DFT results

compound; system; method; minimum Si-Ir distance [Å]; Bader charge of the Si solute [e]; expansion normal to the boundary relative to the clean boundary [Å]
Si at the Σ7(321)[-111] symmetric tilt GB in fcc Ir; substitutional (Ir replaced), solute loading 1.21 atoms per nm²; r2SCAN; 2.41; 1.26; -0.03